Task: estimate the HSE06 result for the aluminum-selenium pair (Al(Si)–Se(Si)) in Si-I (charge 0, spin 1/2, about C3v symmetry, nucleus: Si with 4 Si at 2.36 Å, 3.7 Å from the atom with the most spin, mean of 6 alike) (remark: probably depends on the cell's size; the isotropic part lacks core polarization).
Answer: Si-29 contact hyperfine constant -16.6 MHz and anisotropic HF interaction constant b for ²⁹Si (defined by A∥ = a + 2b) -0.83 MHz

Q: What does r²SCAN give for a Ga atom (bonded to 4 O; 3.93 Å from the defect) at an O vacancy (charge +2; the missing O was bonded to 4 In; nearest metals In at 2.2 Å, In at 2.4 Å, In at 2.5 Å, In at 2.7 Å and In at 3.6 Å) in amorphous 4:1:1 indium-gallium-zinc oxide (remark: not checked against measurements; a learned potential made the glass; without the cell's charged background, about 0.2 eV higher per unit of positive charge; with the core hole its sign may differ)?
A: The initial-state gallium 1s core-electron binding energy minus its mean value in the film without defects is -0.02 eV and the Ga 1s binding energy shift without final-state effects, relative to the same atom in the absence of the defect is -0.05 eV.

Q: What does RPBE give for a single Mg adatom on bare WC(0001), ending in W (unreacted with the surface) (remark: the same calculation in r2SCAN+rVV10 missed its lab check)?
A: The E_b = E_slab + E_atom − E_slab+atom is 1.28 eV.

Q: What does r2SCAN+rVV10 give for the reaction PH2* → PH* + H* (decomposition of an adsorbed fragment; the group's H moves to a surface Ge atom that is two bonds from its site, and its P atom bonds to a surface Ge atom that is two bonds from its site) at the two atoms of one dimer (Ge-PH2 and Ge-H) on otherwise clean Ge(001)-2×1 under +1.5% in-plane strain (surface supercell of 2.64 nm²) (remark: not checked against measurements)?
A: The best-site reaction energy to the product, among the sites sampled is -0.02 eV.